Calculations on MgZnO2 (P3m1, no. 156) with MACE-MPA-0 (machine-learned potential) yield a total energy minus that of the Cm configuration in which 56% of pairs are unlike of 1.306 meV/atom.
With PET-MAD-S 1.6 (machine-learned potential), we obtain for GaAlSb2 (Cm, no. 8) a total energy minus that of the Cm configuration in which 56% of pairs are unlike of -0.797 meV/atom.
With PBE, we obtain for GaAlN2 (Cm) (Cm order with 44% unlike pairs) a total energy minus that of the Cm configuration in which 56% of pairs are unlike of 1.454 meV/atom.